With DD-PBE0, we obtain for fluorine incorporated in place of oxygen in an amorphous Ga-Zn-O network (Ga-to-Zn ratio of 1 to 2) (on a threefold-coordinated O site with Ga (1.83, 1.85 Å) and Zn (1.99 Å) neighbors in the pristine host) (remark: a learned potential made the glass; not checked against measurements; one site in one model; one of its charges may have a lower form; includes a lasting rearrangement of the glass) a (+1/-1) charge transition level below the CBM of -0.08 eV.

With HSE06 hybrid DFT, we obtain for O interstitial defect in amorphous Ga2O3 (site hosting a peroxide (O–O) dimer at q = 0, O neighbours Ga at 1.93 and 1.95 Å, partner O neighbours Ga at 1.93 Å) (remark: a learned potential made the glass; not checked against measurements, and a related check on crystals missed; a single hole may be bound too weakly; one site in one model; includes a lasting rearrangement of the glass) a (0/-1) charge transition level below the CBM of 1.28 eV, a (-1/-2) charge transition level below the CBM of 1.95 eV, a (0/-1) charge transition level above the VBM of 2.39 eV and a (-1/-2) charge transition level above the VBM of 1.71 eV.